PbFCl-type LaSF(001)/trigonal La₂O₂S(011̄1) by r2SCAN+rVV10 -> work of separation per unit area 0.942 J/m², shortest film–substrate distance 2.42 Å, interface dipole potential step ΔV 1.45 eV
cubic Co₃O₄(100)/chalcopyrite CaGeN₂(001) by r2SCAN+rVV10 -> work of separation per unit area 2.84 J/m², shortest film–substrate distance 1.75 Å, interface dipole potential step ΔV 1.75 eV
cubic CsPbCl₃(100)/cubic NaBr(100) by r2SCAN+rVV10 -> work of separation per unit area 0.352 J/m², shortest film–substrate distance 2.90 Å, interface dipole potential step ΔV -0.0304 eV
hexagonal YCuO₂(101̄0)/cubic Si(100) by r2SCAN+rVV10 -> work of separation per unit area 1.44 J/m², shortest film–substrate distance 1.63 Å, interface dipole potential step ΔV -1.02 eV
A15 W(100)/cubic ScN(100) by r2SCAN+rVV10 (remark: this method failed a lab check: work of separation) -> work of separation per unit area 2.36 J/m²
cubic Laves phase PrMg₂(110)/fcc Cu(110) by r2SCAN+rVV10 -> work of separation per unit area 2.72 J/m², shortest film–substrate distance 2.52 Å, work function difference (PrMg₂ minus Cu) -1.33 eV
cubic TiN(100)/orthorhombic Sr₃Sn₂O₇(100) by r2SCAN+rVV10 (remark: this method failed a lab check: work of separation) -> work of separation per unit area 0.999 J/m²
Ir(111)/Nb₂O₅(110) by r2SCAN+rVV10 (remark: this method failed a lab check: a work of adhesion's change between two substrates) -> interface separation energy 1.28 J/m², effective work of adhesion min(W_sep, 2γ_metal) 1.28 J/m², equilibrium wetting angle θ_eq 124 °